Computed values

A neutral iridium-site vacancy (V_Ir) in IrAl5 (space group I4/mcm, no. 140) (48-atom cell) was studied in OFR2, where its density of states within about 0.4 eV of the Fermi energy equals 0.321 states/eV per atom.

Within DFT-PBEsol, oxygen substituting for nitrogen (O_N) (site 4 of 5) in Ti6Cr2C3N5 (space group P1, no. 1) (1 in 10) is found to have a density of states within about 0.4 eV of the Fermi energy of 0.370 states/eV per atom, a spin polarisation near the Fermi level of -2.22 %, a total spin magnetic moment of the cell of 6.833 Bohr magnetons and a maximum site-projected spin moment of 1.749 Bohr magnetons.

TaMoS3Se (space group P3m1, no. 156) was studied in HSE06+D3(BJ), where its density of states within about 0.4 eV of the Fermi energy equals 0.293 states/eV per atom.

Zinc substituting for gallium (Zn_Ga) in LaCo4Ga (space group P-6m2, no. 187) (1 in 6) was studied in DFT-PBEsol, where its density of states within about 0.4 eV of the Fermi energy equals 1.193 states/eV per atom, its spin polarisation near the Fermi level equals -55.87 %, its total spin magnetic moment of the cell equals 24.6 Bohr magnetons and its maximum site-projected spin moment equals 1.394 Bohr magnetons.

Palladium substituting for nickel (Pd_Ni) in MoRu2Ni (space group P4/mmm, no. 123) (1 in 8) was studied in DFT-PBEsol, where its density of states within about 0.4 eV of the Fermi energy equals 0.835 states/eV per atom.

A neutral Co-on-Zn antisite in Mg2CoZn3 (space group R-3m) (24-atom cell) was studied in DFT-PBEsol, where its density of states within about 0.4 eV of the Fermi energy equals 0.529 states/eV per atom, its spin polarisation near the Fermi level equals -10.41 %, its total spin magnetic moment of the cell equals 2.328 Bohr magnetons and its maximum site-projected spin moment equals 1.159 Bohr magnetons.

Within DFT (LDA), cubic titanium monocarbide is found to have a density of states within about 0.4 eV of the Fermi energy of 0.161 states/eV per atom.

TaNbN2 (space group P-3m1, no. 164) was studied in MS-PBEl, where its density of states within about 0.4 eV of the Fermi energy equals 0.277 states/eV per atom.

Within MS1, Zr3NbTi2Ge4 (space group Amm2, no. 38) is found to have a density of states within about 0.4 eV of the Fermi energy of 0.734 states/eV per atom.

Molybdenum substituting for gold (Mo_Au) in purple plague (AuAl2) (space group Fm-3m, no. 225) (12.5% Mo) was studied in DFT (LDA), where its density of states within about 0.4 eV of the Fermi energy equals 0.345 states/eV per atom.

Within AM05, a neutral vanadium-site vacancy (v_V) in ZrTi2VN4 (space group F222, no. 22) (32-atom cell) is found to have a density of states within about 0.4 eV of the Fermi energy of 0.463 states/eV per atom, a spin polarisation near the Fermi level of -3.06 %, a total spin magnetic moment of the cell of 0.573 Bohr magnetons and a maximum site-projected spin moment of 1.196 Bohr magnetons.

Within HSE12s, a neutral selenium-site vacancy (V_Se) (site 2 of 5) in Hf4TaSe10 (space group P-3m1, no. 164) (45-atom cell) is found to have a density of states within about 0.4 eV of the Fermi energy of 0.291 states/eV per atom.

Pt3Cu2Al10 (space group C2/m, no. 12) was studied in rVV10 (remark: doubtful: the k-mesh, or the interpolation on it, may be too coarse), where its density of states within about 0.4 eV of the Fermi energy equals 0.361 states/eV per atom.

Lead substituting for zirconium (Pb_Zr) (6-fold site) in Zr3AlC2 MAX phase (1 in 18) was studied in DFT-HSE06, where its density of states within about 0.4 eV of the Fermi energy equals 0.243 states/eV per atom.

Selenium substituting for sulfur (Se_S) (next to 2 Ag and 2 As) in Ag2AsS3 (space group Cm, no. 8) (1 in 15) was studied in DFT-PBEsol, where its density of states within about 0.4 eV of the Fermi energy equals 0.379 states/eV per atom.

Pb substituting for Sn in MgCu4Sn (space group F-43m) (1 in 4) was studied in DFT-r2SCAN, where its density of states within about 0.4 eV of the Fermi energy equals 0.192 states/eV per atom.